formula, symmetry, case, theory, remark, result
rhombohedral ordered Mg0.25Cd0.25Zn0.5Te, "R3m, No. 160", "(11-20) slab, 11.0 Å thick layer", r²SCAN+D3(BJ)-ATM, doubtful: it includes the strain energy of another functional's geometry, surface energy per unit area 0.38 J/m²
monoclinic Hf2Ti6C5, "Cm, No. 8", "Mo-for-Hf substitution (4-fold site), sublattice concentration 1/4", SevenNet-l3i5 (machine-learned potential), -, substitutional energy 0.75 eV
tetragonal Ba4Sr4Ca5, "I4/m, No. 87", "(101) slab, 16.5 Å thick layer", DFT-r2SCAN, -, ⟨d_NN⟩ 4.020 Å; slab thickness between the outermost nuclei 15.77 Å; minimum atomic pair distance r_min 3.833 Å
1T-VS2, -, "Cl-for-S substitution, sublattice concentration 1/18", r²SCAN+D3(BJ), doubtful: it includes the strain energy of another functional's geometry, substitutional energy -0.86 eV
CuAl2-type Ta2Ni, I4/mcm, "Pt substituting for Ni, 1 in 8", DFT-r2SCAN, -, substitutional energy -0.76 eV
monoclinic Ba2SrNBi, "P2/m, No. 10", "Ge-for-Bi substitution, sublattice concentration 1/6", DFT-r2SCAN, doubtful, total magnetic moment per cell 0.250 μB; largest atomic spin magnetic moment 0.051 μB
cubic LiScAuAl, "F-43m, No. 216", "(110) slab, 6.8 Å thick layer", TASK, -, computed bandgap energy 0.00 eV
Pt6Ni5Zn, Immm, "(001) surface, 5.7 Å film", DFT-r2SCAN, doubtful, magnetization M 0.57 μB per atom
trigonal In2GaN3, "P-3m1, No. 164", "(10-10) slab, 5.5 Å thick layer", optB86b-vdW, -, computed bandgap energy 0.00 eV
monoclinic ZrV2Te6, "C2/m, No. 12", -, rVV10, -, bulk modulus K 34 GPa
InGa6AlN8, F-43m, "neutral N interstitial, 32-atom cell", DFT-PBEsol, "doubtful: the moment doesn't fit the electron count, so bands are partly filled on this k-mesh", total magnetic moment per cell 1.101 μB; largest atomic spin magnetic moment 0.376 μB
orthorhombic KTlSe3, "Cmc2_1, No. 36", -, DFT-r2SCAN, -, mean atomic volume 30.3 Å³ per atom